Simulation summary

At the DFT-PBEsol level, Ru<sub>2</sub>Ir<sub>9</sub>Co (P4/mmm) shows a density of states N(E) averaged over approximately E<sub>F</sub> ± 0.4 eV of 0.963 states/eV per atom and a spin polarization near the Fermi level of -0.53 %.
At the HISS level, a neutral N interstitial in Ti3Nb2Al2C3 (R-3m) (40-atom cell) shows a density of states N(E) averaged over approximately E<sub>F</sub> ± 0.4 eV of 0.277 states/eV per atom.
At the DFT-HSE06 level, TaNbPt<sub>4</sub> (Cmmm) shows a density of states N(E) averaged over approximately E<sub>F</sub> ± 0.4 eV of 0.312 states/eV per atom.
At the WC level, As replacing Ti (As<sub>Ti</sub>) in C15 TiCo<sub>2</sub> (Fd-3m) (1-in-8 replacement) shows a density of states N(E) averaged over approximately E<sub>F</sub> ± 0.4 eV of 1.430 states/eV per atom, a spin polarization near the Fermi level of -30.47 %, a net spin magnetic moment per cell of 9.483 Bohr magnetons and a largest atomic spin magnetic moment of 0.744 Bohr magnetons.
At the SCAN+rVV10 level, Se replacing O (Se<sub>O</sub>) in Cu<sub>6</sub>ZnO<sub>8</sub> (I4/mmm) (1-in-16 replacement) shows a density of states N(E) averaged over approximately E<sub>F</sub> ± 0.4 eV of 0.425 states/eV per atom.
According to r2SCAN+SOC, a neutral C interstitial in Nb2WMo (P4/mmm) (32-atom cell) has a density of states N(E) averaged over approximately E<sub>F</sub> ± 0.4 eV of 0.593 states/eV per atom.
According to BEEF-vdW, N replacing C (N<sub>C</sub>) (site 1 of 2) in Mo<sub>2</sub>C (P-31m) (1-in-9 replacement) has a density of states N(E) averaged over approximately E<sub>F</sub> ± 0.4 eV of 0.690 states/eV per atom.
According to TM, vanadium replacing Zr (6-fold site) in ZrWC<sub>2</sub> (P3) (1-in-9 replacement) has a density of states N(E) averaged over approximately E<sub>F</sub> ± 0.4 eV of 0.412 states/eV per atom.
According to DFT (LDA), Au replacing Al (Au<sub>Al</sub>) in B2 IrAl (Pm-3m) (1-in-16 replacement) has a density of states N(E) averaged over approximately E<sub>F</sub> ± 0.4 eV of 0.224 states/eV per atom.
According to DFT-HSE06, Fe<sub>2</sub>Co<sub>3</sub>Pt<sub>2</sub>Ni (C2) (remark: doubtful: the cells may be in different spin or electronic states, so their differences needn't come from the stated change) has a density of states N(E) averaged over approximately E<sub>F</sub> ± 0.4 eV of 0.399 states/eV per atom, a spin polarization near the Fermi level of -53.28 % and a largest atomic spin magnetic moment of 3.376 Bohr magnetons.
At the DFT-r2SCAN level, Ti<sub>2</sub>PSb (P6<sub>3</sub>/mmc) shows a density of states N(E) averaged over approximately E<sub>F</sub> ± 0.4 eV of 0.452 states/eV per atom.
According to optPBE-vdW, A15 Nb<sub>3</sub>Pb (Pm-3n) has a density of states N(E) averaged over approximately E<sub>F</sub> ± 0.4 eV of 1.190 states/eV per atom.
According to MGGAC, Zr<sub>2</sub>Si (I4/mcm) has a density of states N(E) averaged over approximately E<sub>F</sub> ± 0.4 eV of 0.480 states/eV per atom.
At the optB88-vdW level, BaAgHgGa3 (P63/mmc) shows a density of states N(E) averaged over approximately E<sub>F</sub> ± 0.4 eV of 0.363 states/eV per atom.
At the DFT-r2SCAN level, Sr2Rh5Sb4 (Fmmm) shows a density of states N(E) averaged over approximately E<sub>F</sub> ± 0.4 eV of 0.523 states/eV per atom.
At the optPBE-vdW level, a neutral Ca-on-La antisite (site 1 of 2) in CaLa5S8 (I-4) (28-atom cell) shows a density of states N(E) averaged over approximately E<sub>F</sub> ± 0.4 eV of 0.616 states/eV per atom.
According to DFT-HSE06, a neutral Sc antisite on the Pd site (Sc<sub>Pd</sub>) (4-fold site) in Sc<sub>2</sub>HfPd<sub>3</sub>Ge<sub>3</sub> (Amm2) (calculated in a cell of 36 atoms) has a density of states N(E) averaged over approximately E<sub>F</sub> ± 0.4 eV of 0.365 states/eV per atom.
According to vdW-DF3-opt2, a neutral Ge-on-Ru antisite in MgRuCoGe (F-43m) (32-atom cell) has a density of states N(E) averaged over approximately E<sub>F</sub> ± 0.4 eV of 0.452 states/eV per atom.
At the DFT-PBEsol level, a neutral Ag-site vacancy (V<sub>Ag</sub>) in LaNiAgSi<sub>2</sub> (P4/nmm) (calculated in a cell of 30 atoms) shows a density of states N(E) averaged over approximately E<sub>F</sub> ± 0.4 eV of 0.433 states/eV per atom.
According to rev-vdW-DF2, H replacing N (H<sub>N</sub>) in θ-TaN (25% H substitution) has a density of states N(E) averaged over approximately E<sub>F</sub> ± 0.4 eV of 0.342 states/eV per atom.
According to HSEsol, N replacing B (N<sub>B</sub>) in Nb<sub>3</sub>B<sub>2</sub> (P4/mbm) (1-in-12 replacement) has a density of states N(E) averaged over approximately E<sub>F</sub> ± 0.4 eV of 0.223 states/eV per atom.
According to HSE03, Mg<sub>3</sub>Pd<sub>2</sub>Ag<sub>3</sub> (P-62m) has a density of states N(E) averaged over approximately E<sub>F</sub> ± 0.4 eV of 0.294 states/eV per atom.
According to DFT-PBEsol, Hf6PdIn2 (P-62m) has a density of states N(E) averaged over approximately E<sub>F</sub> ± 0.4 eV of 0.955 states/eV per atom.
At the DFT-HSE06 level, Ge replacing Sn (Ge<sub>Sn</sub>) in Sc<sub>5</sub>Sn<sub>3</sub> (P6<sub>3</sub>/mcm) (8.33% Ge substitution) shows a density of states N(E) averaged over approximately E<sub>F</sub> ± 0.4 eV of 0.473 states/eV per atom.